First-principles data

compound & system & functional & remark & segregation energy from its most stable form, off the lattice sites beside an empty Si site, in bulk NiSi2 (negative if bound) (most stable site) [eV] \\
\hline
W substituting for Si at the Σ5 (310)[001] symmetric tilt grain boundary in fluorite NiSi2 & one solute atom per 0.92 nm² & GGA-PBEsol & not checked against measurements; the solute relaxes over 1 Å off that site & -0.78 \\